DFT results

monoclinic Rh₃Fe₂ [C2/m, monoclinic] by r2SCAN → first-neighbor distance r(Fe–Rh) 2.57 Å
monoclinic EuLaI₄ [C2/c, monoclinic] by r²SCAN+rVV10 → first-neighbor distance r(Eu–I) 3.29 Å, first-neighbor distance r(La–I) 3.29 Å
monoclinic SnNiCu₂O₄ [P2/m, monoclinic] by r²SCAN+U → first-neighbor distance r(Cu–O) 1.83 Å, first-neighbor distance r(Sn–O) 2.04 Å, first-neighbor distance r(Ni–O) 2.08 Å
monoclinic AgTlRb₂Cl₆ [P2₁/c, monoclinic] by r²SCAN+rVV10 → first-neighbor distance r(Tl–Cl) 2.61 Å, first-neighbor distance r(Ag–Cl) 2.65 Å, first-neighbor distance r(Rb–Cl) 3.29 Å
cubic YbTlFr₂F₆ [Fm-3m, cubic] by r2SCAN → first-neighbor distance r(Yb–F) 2.14 Å, first-neighbor distance r(Tl–F) 2.68 Å, first-neighbor distance r(Fr–F) 3.42 Å
orthorhombic GaNiCa [Pnma, orthorhombic] by r2SCAN → first-neighbor distance r(Ni–Ga) 2.43 Å, first-neighbor distance r(Ca–Ni) 2.91 Å
Sc4SnSiN [Cmcm] by r2SCAN → first-neighbor distance r(Sc–N) 2.15 Å, first-neighbor distance r(Sc–Sn) 2.90 Å, first-neighbor distance r(Sc–Si) 2.91 Å
IrPtGe [F-43m] by r2SCAN → first-neighbor distance r(Ir–Ge) 2.50 Å, first-neighbor distance r(Pt–Ge) 2.50 Å
monoclinic PtU₂Si₂ [C2/m, monoclinic] by r2SCAN → dNN(Si–Si) 2.38 Å, first-neighbor distance r(Pt–Si) 2.40 Å, dNN(U–U) 2.56 Å
monoclinic Ag₃PtSr₂ [Cm, monoclinic] by r2SCAN → first-neighbor distance r(Pt–Ag) 2.72 Å, dNN(Ag–Ag) 2.77 Å, first-neighbor distance r(Sr–Ag) 3.22 Å, first-neighbor distance r(Sr–Pt) 3.22 Å
triclinic PdCuAg₂Br₆ [P1, triclinic] by r²SCAN+rVV10 → first-neighbor distance r(Cu–Br) 2.38 Å, first-neighbor distance r(Pd–Br) 2.44 Å, first-neighbor distance r(Ag–Br) 2.66 Å
monoclinic PuCa₂NaS₄ [P2/m, monoclinic] by r2SCAN → first-neighbor distance r(Pu–S) 2.79 Å, first-neighbor distance r(Ca–S) 2.81 Å, first-neighbor distance r(Na–S) 2.83 Å
CsKNp2O7 [P4/mmm] by r2SCAN → first-neighbor distance r(Np–O) 1.85 Å, first-neighbor distance r(K–O) 2.91 Å, first-neighbor distance r(Cs–O) 3.32 Å
NaMn3I8 [R-3m] by r²SCAN+U+rVV10 → first-neighbor distance r(Mn–I) 2.88 Å, first-neighbor distance r(Na–I) 3.04 Å
monoclinic ZrCr₂Sr₃O₉ [C2, monoclinic] by r²SCAN+U → first-neighbor distance r(Cr–O) 1.87 Å, first-neighbor distance r(Zr–O) 2.04 Å, first-neighbor distance r(Sr–O) 2.68 Å
La3RuIn [P21/m] by r2SCAN → first-neighbor distance r(La–Ru) 2.51 Å, first-neighbor distance r(Ru–In) 2.87 Å